DFT results

Within r2SCAN+rVV10, SiMe3Cl adsorbed on hydroxylated MgO(111), with 13.1 bridging OH per nm² (undissociated, 1.09 molecules/nm²) is found to have a deformation energy of the surface of 0.06 eV, a distortion energy of the adsorbate, E_dist,ads of 0.00 eV, an interaction energy of the deformed adsorbate and surface of -0.53 eV and a nonlocal dispersion component of E_ads of -0.30 eV. HCOOH adsorbed on the bare (111) facet of Al (undissociated, 0.91 molecules/nm²) was studied in r2SCAN+rVV10, where its deformation energy of the surface equals 0.23 eV, its distortion energy of the adsorbate, E_dist,ads equals 3.48 eV, its interaction energy of the deformed adsorbate and surface equals -4.71 eV, its nonlocal dispersion component of E_ads equals -0.20 eV, its change in zero-point vibrational energy on adsorption equals 0.01 eV and its harmonic wavenumber of the highest-frequency adsorbate mode equals 3652 cm^-1. Within r2SCAN+rVV10, clean TaC(100) with adsorbed NH₂ (undissociated, 0.78 molecules/nm²) is found to have a deformation energy of the surface of 0.87 eV, a distortion energy of the adsorbate, E_dist,ads of 0.05 eV, an interaction energy of the deformed adsorbate and surface of -4.05 eV, a nonlocal dispersion component of E_ads of -0.11 eV, a change in zero-point vibrational energy on adsorption of 0.15 eV and a harmonic wavenumber of the highest-frequency adsorbate mode of 3629 cm^-1. SiMe3(OH) adsorbed on bare monoclinic ZrO2(-111) (undissociated, 0.75 molecules/nm²) was studied in r2SCAN+rVV10 (remark: at best metastable, as a reacted form is lower in r2SCAN+rVV10), where its deformation energy of the surface equals 0.50 eV, its distortion energy of the adsorbate, E_dist,ads equals 0.37 eV, its interaction energy of the deformed adsorbate and surface equals -2.60 eV and its nonlocal dispersion component of E_ads equals -0.45 eV. Within r2SCAN+rVV10, SiH2(NHtBu)2 adsorbed on bare TiN(111), ending in Ti (undissociated, 0.68 molecules/nm²) (remark: the slab's magnetism is unchecked; the slab's magnetism is probably much exaggerated; at best metastable, as a reacted form is lower in r2SCAN+rVV10) is found to have a deformation energy of the surface of 0.06 eV, a distortion energy of the adsorbate, E_dist,ads of 2.03 eV, an interaction energy of the deformed adsorbate and surface of -5.65 eV and a nonlocal dispersion component of E_ads of -0.81 eV. acetic acid adsorbed on Ge(111), with one Cl on each top Ge atom (coverage 0.80 per nm², intact) was studied in r2SCAN+rVV10, where its deformation energy of the surface equals 0.00 eV, its distortion energy of the adsorbate, E_dist,ads equals 0.00 eV, its interaction energy of the deformed adsorbate and surface equals -0.25 eV and its nonlocal dispersion component of E_ads equals -0.15 eV. ZyALD (CpZr(NMe2)3) on clean Ta(110) (undissociated, 0.81 molecules/nm²) was studied in r2SCAN+rVV10 (remark: partly dissociated, with a bond stretched by over 18%; at best metastable, as a reacted form is lower in r2SCAN+rVV10), where its deformation energy of the surface equals 1.17 eV, its distortion energy of the adsorbate, E_dist,ads equals 7.41 eV, its interaction energy of the deformed adsorbate and surface equals -13.26 eV and its nonlocal dispersion component of E_ads equals -1.36 eV. Within r2SCAN+rVV10, Ta(NMe2)5 adsorbed on GaN(0001), with OH on three in four of the top Ga atoms and H2O on the rest (undissociated, 0.95 molecules/nm²) (remark: the slab has an unscreened polarization field; the surface is metastable, as it has a lower form) is found to have a deformation energy of the surface of 0.01 eV, a distortion energy of the adsorbate, E_dist,ads of 0.07 eV, an interaction energy of the deformed adsorbate and surface of -0.85 eV and a nonlocal dispersion component of E_ads of -0.67 eV. Within r2SCAN+rVV10, adsorbed CF₄ on rutile TiO₂(110) after fluorination to 5.2 terminal plus 5.2 bridging F per nm² (undissociated, 0.87 molecules/nm²) (remark: the surface is metastable, as it has a lower form) is found to have a deformation energy of the surface of 0.00 eV, a distortion energy of the adsorbate, E_dist,ads of 0.00 eV, an interaction energy of the deformed adsorbate and surface of -0.22 eV, a nonlocal dispersion component of E_ads of -0.16 eV, a change in zero-point vibrational energy on adsorption of 0.01 eV and a harmonic wavenumber of the highest-frequency adsorbate mode of 1249 cm^-1. Within r2SCAN+rVV10, Zr(NEtMe)4 adsorbed on bare hexagonal La2O3(0001) (undissociated, 0.83 molecules/nm²) is found to have a deformation energy of the surface of 0.43 eV, a distortion energy of the adsorbate, E_dist,ads of 1.30 eV, an interaction energy of the deformed adsorbate and surface of -4.37 eV and a nonlocal dispersion component of E_ads of -1.23 eV. Within r2SCAN+rVV10, Si₂H₆ adsorbed on the bare (100) facet of Cu (undissociated, 0.99 molecules/nm²) (remark: at best metastable, as a reacted form is lower in r2SCAN+rVV10) is found to have a deformation energy of the surface of 0.14 eV, a distortion energy of the adsorbate, E_dist,ads of 2.69 eV, an interaction energy of the deformed adsorbate and surface of -4.07 eV and a nonlocal dispersion component of E_ads of -0.45 eV. Within r2SCAN+rVV10, isopropanol adsorbed on clean Pd(111) (undissociated, 0.95 molecules/nm²) is found to have a deformation energy of the surface of 0.01 eV, a distortion energy of the adsorbate, E_dist,ads of 0.03 eV, an interaction energy of the deformed adsorbate and surface of -0.99 eV and a nonlocal dispersion component of E_ads of -0.40 eV.